Calculated properties

SiC (110) (F4̄3m)/BaTiF₆ (112̄0) interface / r2SCAN+rVV10 with HSE06 band edges / hole barrier from SiC into BaTiF₆: 5.72 eV / electron barrier from BaTiF₆ into SiC: 1.31 eV
TcFeAl (I4mm, #107), (105) surface plane / DFT (r2SCAN) / surface formation energy: 2.42 J/m2
In₂Si₂O₇ (010)/Ba₃W₂O₉ (112̄3) junction / r2SCAN+rVV10 / interface separation energy: 1.05 J/m2 / shortest interfacial contact distance: 2.01 Å / interface dipole potential: 0.635 eV
2D heterostructure InOCl/MgAl₂S₄ / r2SCAN+rVV10 / areal binding energy: 9.74 meV/Å^2 / interlayer distance: 3.44 Å / interface dipole energy: -0.00654 eV